## tetragonal ScPt₂Zn in I4̄m2, No. 119
GGA-PBEsol results
N(E) within ~0.2 eV of EF: 0.335 states/eV per atom
average Fermi velocity: 5.785 10⁵ m/s
shear modulus (VRH average): 55.32 GPa
E_VRH: 150.2 GPa
elastic stiffness c11: 229.0 GPa
elastic stiffness c12: 168.6 GPa

## cubic ZrRhAs(110) surface in F4̄3m, No. 216, 8.5 Å thick
r²SCAN results
average nearest-neighbor distance ⟨dNN⟩: 2.552 angstrom
slab thickness d between the centres of the outermost atoms: 6.524 angstrom
smallest interatomic separation: 2.500 angstrom

## monoclinic lead sesquioxide in P2₁/c, No. 14
r²SCAN results
smallest interatomic separation: 2.114 angstrom

## Y2C electride in R-3m, (11-20) surface, 10.7 Å film
WC results
remark: doubtful: it includes the strain energy of another functional's geometry
surface energy per unit area: 1.35 J/m2

## ScNi2Sb in P63/mmc
r²SCAN results
cell volume per atom: 15.7 Å^3/atom

## trigonal Sr₂NiCu₃Si₂(112̄0) surface in P3m1, No. 156, 8.1 Å thick
r²SCAN+rVV10 results
work function φ: 3.42 eV

## Sr2Pd4Ga3Al in P-4m2, neutral Pd-on-Ga antisite (4-fold site), 40-atom cell
rev-vdW-DF2 results
N(E) within ~0.4 eV of EF: 0.518 states/eV per atom

## monoclinic SnZnS₂ in Cm, No. 8, nanosheet, 2-layer-thick film
rVV10 results
cleavage energy Ecl: 0.50 J/m2